Calculated properties

α-cristobalite SiO2(101) surface with 4.9 single silanol groups per nm², band of the O-H stretch of weakly hydrogen-bonded OH bonded to Si (one mode per cell) at the reacting site before the step O-Ru(C5H5)* + H2O → O-Ru(OH)* + CpH (earlier: RuCp2 binds at O-H and loses Cp as CpH), slab model with a cell area of 1.6 nm² by DFT-PBEsol (remark: not checked against measurements) -> infrared intensity (per cell, field normal to the surface) 3.5 km/mol
bond-breaking step CH3CH2I* → CH3CHI* + hydrogen adatom on ruthenium (0001) with a preadsorbed CH3 density of 5.9 nm⁻², periodic surface cell of 1.02 square nanometres by harmonic transition-state theory on rev-vdW-DF2 (remark: this method missed its lab check on clean surfaces' barriers; the barrier may be too high, as the path starts above the reactants' lowest state; any barrier to entering the layer is left out) -> log10 of the reaction probability per collision from the gas (300 °C, if the layer doesn't block it) -4.2
amorphous In-Ga-Zn oxide (In:Ga:Zn = 3:1:1), O atom (bonded to 3 In; 2.37 Å from the defect) at an O vacancy (charge +2; the missing O was bonded to 1 In, 1 Ga and 1 Zn; nearest metals In at 2.1 Å, Ga at 2.1 Å, Zn at 2.4 Å, In at 3.2 Å and Ga at 3.3 Å) by DFT-r2SCAN (remark: such values missed their lab check; a learned potential made the glass) -> quadrupole coupling C_Q of ¹⁷O 4.95 MHz, field-gradient asymmetry η 0.20
elementary step SiH3Cl* → SiH3* + Cl* on the Co/Si-terminated CoSi(100) surface precovered by 3.2 Me-amd nm⁻², 1.56 nm² cell, Me-amd: N,N'-dimethylacetamidinate by rev-vdW-DF2 (remark: not checked against measurements; the surface itself rearranges; the layer rearranges into a higher form than its reference, and a lower one may exist; it may split as it lands; the layer rearranges into a lower form than its reference; the layer has a lower arrangement that the search missed) -> reaction energy (each species adsorbed separately) -0.86 eV
reaction AlH2(N(CH3)2)* → AlH2* + N(CH3)2* on Al-terminated D023-ZrAl3(110) by r2SCAN+rVV10//rev-vdW-DF2 (remark: this method puts whole depositions too far uphill) -> reaction energy (each species adsorbed separately) 0.05 eV
NV2 (No. 162), Mo impurity, rich limits from the elemental reference phases or the onset of spontaneous vacancy formation, neglecting secondary compound phases by DFT-r2SCAN (remark: this method missed its lab check; this route is in doubt) -> equilibrium activation energy of diffusion by V vacancies, from its most stable site (V-rich) 5.25 eV, equilibrium activation energy of diffusion by V vacancies, from its most stable site (N-rich) 3.61 eV
cubic AlP, Ta-for-Al substitution, q = +2, no scattering by free electrons or holes by PBEsol (partly with r2SCAN force constants) + T-matrix and Boltzmann transport (remark: the same calculation in r2SCAN missed its lab check on dopants that give free carriers; the defect's scattering is probably a little low; from a small supercell, whose images affect the defect strongly) -> lattice thermal conductivity at 300 K (1e17 defects/cm³) 81.6 W/(m K), lattice thermal conductivity at 300 K (1e18 defects/cm³) 75.4 W/(m K), lattice thermal conductivity at 300 K (1e19 defects/cm³) 56.6 W/(m K), lattice thermal conductivity at 300 K (1e20 defects/cm³) 27.3 W/(m K), lattice thermal conductivity at 300 K (1e21 defects/cm³) 8.17 W/(m K)
a free-standing (111) film of 5 cation layers cut from rhombohedral (R3) HfO2, indexed on a 5.1 × 5.1 × 5.1 Å cell, with 1 HF taken up on each face per 44 Å² cell, faces named by its polarization as cut by LDA on r2SCAN+rVV10 geometries (remark: not checked against measurements; the film left that phase as it relaxed, and what it became depends on the search; sensitive to the arrangement of H) -> vacuum level at the polarization's positive face minus that at its negative face 0.00 eV
hydroxyl-terminated α-Al2O3(0001), 15.3 bridging OH per nm², reaction CoCp(CO)2 → Co(C5H5)(CO)* + CO (neutral ligand's displacement), 1.37 nm² simulation cell by r2SCAN+rVV10 -> zero-point correction to the adsorption energy before reaction 0.03 eV, zero-point correction to the reaction energy (from the separated reactants to the separated products) -0.08 eV
single Re atom on free-standing monolayer 1H-WSe2 with a V_WSe6 vacancy complex (one W and its six Se neighbours missing) by rev-vdW-DF2 on r2SCAN+rVV10 geometries (remark: the same calculation in r2SCAN+rVV10 missed its lab check; the empty opening is metastable) -> binding energy (at its deepest site, against the free atom, positive if bound) 7.92 eV, energy relative to an adatom on the pristine sheet (at its deepest site) -6.97 eV
FE Hf0.5Zr0.5O2(111) (Pca2_1) between (111)-oriented platinum plates with no voltage across them, 6 cation planes thick, ordered alloy, fcc Pt strained to fit the film, abrupt single-domain model, polarization counted from cubic fluorite, with Ta in place of all the outermost cations and 1/2 O added for each outermost cation at its top interface, polarized away from the top interface by r2SCAN+rVV10 (remark: not checked against measurements; an electrode reconstructed) -> out-of-plane polarization in the film's middle as a share of the bulk's 114 %
gas-phase reaction SiH(CH3)(NH2)2 + NH3 → SiH(NH2)3 + CH4 by CCSD(T)//ωB97X-D3(BJ) (remark: the same calculation in ωB97M-V missed its lab check on activation energies) -> activation enthalpy at 298 K (from separated reactants, singlet path) 169.0 kJ/mol
cubic GaP, Ti-for-Ga substitution, charge -1, spin 1, about Td symmetry, nucleus: P with 3 Ga at 2.33 Å and 1 Ti at 2.45 Å, 2.45 Å from the atom with the most spin, mean of 4 alike by DD-PBE0 on HSE06 geometries (remark: the isotropic part lacks core polarization) -> isotropic ³¹P hyperfine coupling a -44.7 MHz, axial ³¹P hyperfine coupling b (A∥ = a + 2b) -1.14 MHz
non-crystalline In-Zn oxide of metal composition In:Zn = 1:5, O atom (bonded to 1 In and 3 Zn; 2.91 Å from the defect) at an O vacancy (charge +2; the missing O was bonded to 1 In and 3 Zn; nearest metals Zn at 2.0 Å, Zn at 2.2 Å, Zn at 2.5 Å, In at 2.6 Å and In at 3.3 Å) by LAK on r2SCAN geometries (remark: such values missed their lab check; a learned potential made the glass) -> quadrupole coupling C_Q of ¹⁷O 2.43 MHz
reaction Si3H8* → SiH3SiHSiH3* + H* on Ni-terminated δ-Ni2Si(100) (axes b < a < c) precovered with 5.7 CO per nm², periodic surface cell of 1.05 square nanometres by optB88-vdW//rev-vdW-DF2 (remark: the same calculation in rev-vdW-DF2 missed its lab check on clean surfaces' barriers; the layer rearranges into a higher form than its reference, and a lower one may exist; an adsorbate has partly split) -> reverse activation barrier from the separately adsorbed products 0.81 eV
pristine (100) face of ZrN, ordered monolayer of the phosphonic acid C18H39O3P (R-PO(OH)2 → RPO3H* + ½ H2, R = octadecyl), 2-molecule cell, 3.82 molecules/nm² by BEEF-vdW on rev-vdW-DF2 geometries (remark: not checked against measurements) -> reaction energy per molecule (from the uncoated surface and the gas, negative if favourable) -4.70 eV, work function of the uncoated surface 2.71 eV
orthorhombic Hf0.5Zr0.5O2 (space group Pbca, antipolar), epitaxially strained to the (011) plane of the polar phase at +2% biaxial strain, in its own lowest-energy orientation, single Hf16Zr16O64 SQS by DFT (LDA) (remark: not checked against measurements) -> energy relative to the polar Pca21 film -7.9 meV per formula unit
interstitial H atom near the interface of an Al2O3 layer on Si(001), interface 2, Al2O3 against the lower (001) face of Si, 7.9 Å into the Si, bonded to 2 Si when charged +1, to 1 Si when charged -1 by DFT-HSE06 (remark: one site in one model; a metastable level; this method missed its lab check) -> transition level above valence band of Si (0/-1) 0.69 eV, transition level below conduction band of Si (0/-1) 0.43 eV, transition level above valence band of amorphous Al2O3 (0/-1) 4.09 eV, transition level below conduction band of amorphous Al2O3 (0/-1) 1.34 eV
the reactant complex of the gas-phase reaction MoCp2 + Si(OH)(CH3)(OSiH3)2 → MoH(OSi(CH3)(OSiH3)2)Cp2, triplet; second reactant: a molecular model of a silanol beside a methyl; surface modeled: a low-k organosilicate by ωB97M-V//ωB97X-D3(BJ) (remark: not checked against measurements) -> enthalpy at 298 K relative to the separated reactants -41.6 kJ/mol
HfO2 on In3GaZn2O8 (both amorphous), In atom (bonded to 5 O at 2.09 to 2.17 Å; 2.3 Å from the defect's centre; 1.8 Å into the amorphous In3GaZn2O8 from the interface) at an O vacancy (charge +2; 0.4 Å into the amorphous HfO2 from the interface) in a stack by r2SCAN ΔSCF on HSE06 geometries (remark: atoms' shifts narrowly missed their lab check; one small model of the interface; includes a wider rearrangement of the stack; atoms move off their sites) -> core-level In 3d binding-energy shift (relative to the same atom without the defect) 0.43 eV
H atom on the Al-terminated θ-CuAl2(001) surface precovered with 8.2 N/nm², periodic surface cell of 1.46 square nanometres by RPBE//rev-vdW-DF2 (remark: the same calculation in rev-vdW-DF2 missed its lab check on clean surfaces; the surface itself rearranges; the layer rearranges into a lower form than its reference; the search may have missed a lower arrangement of the layer; may include a further rebuilding of the surface) -> formation energy (against H2(g)) -0.04 eV, change in adsorption energy from the clean surface (positive if weaker) -0.01 eV
gaseous MoCl4(OH), name: tetrachloro(hydroxo)molybdenum by binary-encounter-Bethe (BEB) theory on Hartree-Fock orbitals with an ωB97M-V threshold (remark: not checked against measurements; its ionization threshold is unsure) -> total electron-impact ionization cross section at 10 eV 0.0311 Å², total electron-impact ionization cross section at 12 eV 0.171 Å², total electron-impact ionization cross section at 15 eV 1.55 Å²
ferroelectric o-phase (Pca21) ZrO2 (001) layer between two grounded Ti-terminated TiB2 (0001) contacts, 8 cation layers, mismatch taken up by straining the AlB2-type TiB2, abrupt interfaces, no domain walls, P = 0 taken at cubic fluorite by PBEsol with a finer k-mesh on r2SCAN+rVV10 geometries (remark: the same calculation in HSE06 missed its lab check; the film became distorted at an interface) -> electron barrier (interface that the polarization points away from) 0.66 eV, electron barrier (interface that the polarization points toward) 0.33 eV, hole barrier (interface that the polarization points away from) 3.18 eV, hole barrier (interface that the polarization points toward) 3.51 eV
aqueous cleavage of the Hf-N bond of Hf(NH2)3-NHHf(NH2)3 (a cluster model of a nitrogen-rich nitride of Hf) by F⁻, 3 additional explicit H₂O, etchant at 1 mol L⁻¹, path starting with binding of the new group at the metal center by LC-ωPBE-D3(BJ)/SMD//B3LYP-D4 (remark: this method missed its lab check; another path, with a much lower barrier, may be taken instead; the metal has fewer neighbors than in many solids, so may react far more easily than its film; the metal may hold too few waters; ωB97M-V's barriers on metals are below measured ones; forms with a further bridge, which can be much lower, were left out) -> Gibbs energy barrier at 25 °C (largest rise from the reactants or any minimum reached first) 57.2 kJ/mol, log10 of the Eyring rate per bond in s⁻¹ (25 °C, 1 mol/L of etchant) 2.8
α-quartz GeO2, F-for-O substitution, total magnetization (μB): 0 for q = +1, 1 for q = 0 by DFT-HSE06 (remark: one charge is never the lowest (negative U); one vibration describes it poorly; from an extrapolated curve; such values missed their lab check) -> Huang Rhys factor (charge 0, from the geometry of charge +1) 81
clean β-Mo2N(001) slab, ordered monolayer of the amine C18H39N (R-NH2 → RNH2*, R = octadecyl), 2-molecule cell, 3.69 molecules/nm² by r2SCAN+rVV10 on rev-vdW-DF2 geometries (remark: not checked against measurements; r2SCAN+rVV10's magnetism here may be an artefact; the uncoated surface has a lower, rebuilt form) -> reaction energy per molecule (from the uncoated surface and the gas, negative if favourable) -2.76 eV
amorphous Ga2O3, Ga atom (bonded to 4 O; 3.65 Å from the defect) at interstitial H (charge -1; as a hydroxyl; nearest metals Ga at 2.5 Å, Ga at 2.6 Å, Ga at 2.9 Å, Ga at 3.2 Å and Ga at 3.2 Å) by DFT-r2SCAN (remark: not checked against measurements; a learned potential made the glass; it may ionize in a larger cell; metals trap two of the electrons; without the cell's charged background, about 0.2 eV higher per unit of positive charge; with the core hole its sign may differ) -> initial-state Ga 1s binding-energy shift (relative to its element's mean in the defect-free film) 0.08 eV, initial-state Ga 1s binding-energy shift (relative to the same atom without the defect) 0.01 eV
cubic Y2O3 (Ia-3), Zr on Y's site next to a vacancy of O, in its lowest form at each charge by DFT-HSE06 (remark: the supercell may bias an open shell's anisotropy; not checked against measurements) -> transition level above the valence band top at a hydrostatic volume change of -1.5% (+1/0) 5.004 eV, transition level above the valence band top at a hydrostatic volume change of +1.5% (+1/0) 4.933 eV, transition level above the valence band top at -2% biaxial strain in the (001) plane in the most favourable orientation (+1/0) 4.990 eV, transition level above the valence band top at +2% biaxial strain in the (001) plane in the most favourable orientation (+1/0) 4.867 eV, transition level above the valence band top at -1% strain under uniaxial stress along [110] in the most favourable orientation (+1/0) 4.965 eV, transition level above the valence band top at +1% strain under uniaxial stress along [110] in the most favourable orientation (+1/0) 4.950 eV
an N dangling bond (backed by three Ga) with Se in place of the N near the interface of Si3N4 on the polar faces of GaN, 1.1 Å into the GaN from interface 2, the N face, (000-1), of GaN against Si3N4 by DFT-HSE06 (remark: one site in one model; a metastable level; the carrier is trapped on other atoms nearby; this method missed its lab check) -> transition level above valence band of GaN (+1/0) 1.25 eV
non-crystalline In–Ga–Zn oxide with [In]:[Ga]:[Zn] = 1:4:1, nearest metal to an H on metal at an O vacancy holding one H (charge -1; with two electrons trapped on metals) by DFT-r2SCAN (remark: such values missed their lab check; a learned potential made the glass; some sites may ionize in a larger cell; some sites include a lasting rearrangement of the glass; most sites are probably less stable than at charge +1) -> size of the quadrupole coupling C_Q of ⁶⁷Zn (mean over 6 sites where that is Zn) 21.2 MHz, size of the quadrupole coupling C_Q of ⁶⁷Zn (lowest of 6 sites where that is Zn) 8.6 MHz, size of the quadrupole coupling C_Q of ⁶⁷Zn (highest of 6 sites where that is Zn) 35.4 MHz, scatter (1σ) of the size of the quadrupole coupling C_Q of ⁶⁷Zn (over 6 sites where that is Zn) 11.1 MHz, size of the quadrupole coupling C_Q of ⁶⁷Zn (mean over the 3 sites where it's bonded to 3 O and 1 H) 20.4 MHz, size of the quadrupole coupling C_Q of ⁶⁷Zn (mean over the 3 sites where it's bonded to 4 O and 1 H) 21.9 MHz
AlH(EtCp) adsorbed on Al/Ru-terminated RuAl(110) by r2SCAN+rVV10//rev-vdW-DF2 (remark: the same calculation in rev-vdW-DF2 missed its lab check; an adsorbate's ring lies on the surface, and has nearly left its metal; some starts fell apart, so it may be short-lived; the slab's lower magnetic state isn't used) -> formation energy (against Al(s), CH4(g) and H2(g)) 4.66 eV
ferroelectric o-phase (Pca21) Hf0.5Zr0.5O2 (001) layer between two grounded Ti-terminated TiN (111) contacts, 8 cation planes thick, ordered alloy, rock-salt TiN strained to fit the film, abrupt single-domain model, polarization counted from cubic fluorite, with Zr in place of all the outermost cations at its top interface, polarized away from the top interface, at the interface that the polarization points toward by r2SCAN+rVV10 (remark: not checked against measurements; the film became distorted at an interface; the film reconstructed here) -> areal density of contacts from the film's Zr to the electrode's Ti 12.6 per nm², shortest length of contacts from the film's Zr to the electrode's Ti 2.87 Å, mean length of contacts from the film's Zr to the electrode's Ti 3.30 Å